DFT results

| crystal | case | theory | remark | overall electronic energy barrier (w/o ZPVE) [eV] |
|---|---|---|---|---|
| N diffusion in θ-CuAl2 toward the Al-terminated (001) surface | most weakly bound atom of a 5.5 atoms/nm² N adlayer (4 per cell), the rest remaining adsorbed, from its most stable site at a depth of 2.15–4.3 Å to its most stable subsurface site within 2.15 Å of the surface | RPBE on rescaled rev-vdW-DF2 geometries | not checked against measurements | 1.00 |